optB88-vdW predicts that orthorhombic Ru<sub>2</sub>RhAl<sub>3</sub> (Cmmm) has a DOS within ~0.2 eV of E<sub>F</sub> of 0.650 states/eV per atom.

WC predicts that tetragonal FePt<sub>2</sub>Ni (P4/mmm) has a DOS within ~0.2 eV of E<sub>F</sub> of 0.876 states/eV per atom, a Fermi velocity averaged over the Fermi surface of 3.437 10⁵ m/s, a spin polarisation near the Fermi level of -55.62 % and a maximum site-projected spin moment of 3.058 μ_B.

MS-PBEl predicts that tetragonal Sr<sub>2</sub>Ag<sub>2</sub>NiO<sub>2</sub>Se<sub>2</sub> (I4/mmm) has a total magnetic moment per atom of 0.19 Bohr magnetons per atom.

SOGGA predicts that tetragonal ZrTa (P4/nmm) has a mean atomic volume of 19.8 A^3/atom.

r²SCAN predicts that monoclinic PbGe<sub>2</sub>Te<sub>3</sub> (Cm) ((001) in-plane biaxial strain of +2%) has a d<sub>max</sub> from Te to its first coordination shell of 3.701 Å and a lattice strain perpendicular to the (001) planes of -1.661 %.

optB88-vdW gives delafossite ScCuO2 (R-3m) (+0.5% biaxial strain in the (11-20) plane) a strain-induced change in total energy of 0.628 meV per atom and an avg. in-plane stress (+ = tension) of 1.557 GPa.

r²SCAN predicts that PbHg4Se4Te (I-4m2) (remark: doubtful: the gap is so narrow that the bands may be inverted) has a hole effective mass m<sub>h</sub>* harmonically averaged over directions of 0.114 m0.

HSE06 predicts that orthorhombic Ir<sub>2</sub>CdAl (Cmmm) has a mean atomic volume of 14.9 A^3/atom.

HSE06 predicts that orthorhombic PdS<sub>2</sub>F (C222<sub>1</sub>) has a formation enthalpy of -0.55 eV atom⁻¹.

PBEsol+DMFT predicts that tetragonal NbIr (P4/mmm) has a maximum dynamically screened moment of a d shell in the paramagnetic state of 0.087 μ_B, a largest instantaneous d-shell moment m<sub>inst</sub> of 1.714 μ_B and an effective mass enhancement of 1.072.

PBEsol predicts that monoclinic YSc<sub>3</sub>Hf<sub>4</sub>Ag<sub>4</sub> (Cm) has a bulk modulus of 92 GPa.

sX-LDA predicts that cubic LiHfPdAl (F-43m) has a computed lowest direct band-gap energy E<sub>dir</sub> of 0.931 eV.

PET-OMAD-S+D3(BJ) (machine-learned potential) gives rhombohedral AuIrS<sub>2</sub> (R-3m) a bulk modulus of 124 GPa.

r²SCAN predicts that tetragonal Sr<sub>3</sub>Ga<sub>2</sub>S<sub>6</sub> (I4/mmm) has a mean atomic volume of 23.9 A^3/atom.

TM gives orthorhombic Ti<sub>5</sub>Al (Cmmm) a mean atomic volume of 16.7 A^3/atom.

HSE06+BSE predicts that CsRbCaCl4 (I4mm) (-2.4% biaxial strain in the (001) plane) has a lowest direct exciton binding energy of 1.060 eV, an energy of the lowest optically active exciton of 5.457 eV and a n<sub>BSE</sub>(589 nm) of 1.763.